We ran GW (G0W0@HSE06) on the rubidium lithium cadmium sulfide RbLiCdS2 (space group F222) and found that its calculated energy band gap is 3.7 eV.

We ran HSE06+D3(BJ) on Ga2AlInSe2S2 (space group Cm) and found that its calculated energy band gap is 1.9 eV.

We ran HSE on the (110) surface of yttrium iridium germanide YIrGe (space group Pnma) (3.6 Å slab) and found that its calculated energy band gap is 0.0 eV.

We ran MVS on the (010) surface of strontium magnesium oxide SrMg2O3 (space group Immm) (4.1 Å slab) and found that its calculated energy band gap is 4.1 eV.

We ran r²SCAN on the (100) surface of thallium gold iodide TlAuI6 (space group C2/m) (14.4 Å slab) and found that its calculated energy band gap is 0.9 eV.

When CoPTe (space group Pca21) is calculated with HSE, the calculated energy band gap is 1.0 eV.

We ran HSE12 on MgZnNa4Si2Se8 (space group Amm2) and found that its calculated energy band gap is 2.5 eV.

When the (11-20) surface of CaRu2O6 (space group P-31m) (5.2 Å film) is calculated with HSE, the calculated energy band gap is 0.7 eV.

We ran PBEsol+DMFT on the strontium rhodium cobalt arsenide SrRhCoAs2 (space group I-4m2) and found that its calculated energy band gap is 0.0 eV.

When the Ti-Ir compound Ti4Ir3 (space group P-1) is calculated with HISS, the calculated energy band gap is 0.0 eV.

When a 2D slab of lithium ruthenium bromide Li2RuBr6 (space group P-31m) (2 layers thick) is calculated with rVV10, the calculated energy band gap is 0.0 eV.

We ran GGA-PBEsol on a (001) film of Mn2Zn5 (about 10 Å thick ({11-23} on the underlying hexagonal axes), with Fe for the outermost Mn) and found that its calculated energy band gap is 0.0 eV.

When a (101) thin film of Ta-Pt-Ni compound Ta4PtNi (around 8 Å in thickness) is calculated with DFT-LDA, the calculated energy band gap is 0.0 eV.

We ran GGA-PBEsol on the Rh-Au-Cu-Zn compound RhAuCuZn (space group F-43m) and found that its calculated energy band gap is 0.0 eV.

When the (001) surface of rock-salt YSb (space group Fm-3m) (15.3 Å film) is calculated with r²SCAN, the calculated energy band gap is 0.0 eV.

We ran HSE on the (100) surface of yttrium zirconium arsenide YZrAs (space group P4/nmm) (4.1 Å slab) and found that its calculated energy band gap is 0.0 eV.

When the (11-20) surface of tantalum iron boride TaFeB4 (space group P6/mmm) (9.3 Å slab) is calculated with r2SCAN+rVV10, the calculated energy band gap is 0.0 eV.

We ran HSE on the yttrium selenide Y2Se3 (space group R-3c) and found that its calculated energy band gap is 2.9 eV.

When Ba2CN2BrCl (space group P1) is calculated with GGA-PBEsol (remark: doubtful: it relaxed to a cell whose proportions differ from the given one's by over 8%), the calculated energy band gap is 3.9 eV.

When Mg2CdSe3 (space group Cc) is calculated with HSE, the calculated energy band gap is 2.8 eV.

When the (100) surface of In2GaAs2Sb (space group I-4m2) (6.4 Å slab) is calculated with HSEsol, the calculated energy band gap is 0.5 eV.

When the (100) surface of IrSiTe (space group P21/c) (17.3 Å slab) is calculated with HSE, the calculated energy band gap is 0.9 eV.

When the W-Rh-Al compound WRhAl2 (space group Cmmm) is calculated with PBEsol+DMFT, the calculated energy band gap is 0.0 eV.

When the (001) surface of rhodium oxide RhO2 (space group Pa-3) (14.4 Å slab) is calculated with HSE, the calculated energy band gap is 0.0 eV.